Computed values

crystal; symmetry; case; functional; result
sulvanite Cu3NbS4; P-43m; -; HSE06 with spin-orbit coupling; "single-axis share of the spin texture at the conduction band minimum in HSE06 50 %; spin splitting at the bottom of the conduction band with the HSE06 hybrid functional 0.000 meV; HSE06+SOC band gap 2.60 eV; HSE06 spin splitting at the valence band maximum 0.000 meV; HSE06 valence-band split-off gap Δso 0.036 eV; coefficient of the k-linear term in the valence-band-edge spin splitting calculated with HSE06 0.00 eV Å"
cubic Ti6InBi intermetallic; Pm-3, #200; (211) facet; r2SCAN meta-GGA; electron work function 3.68 eV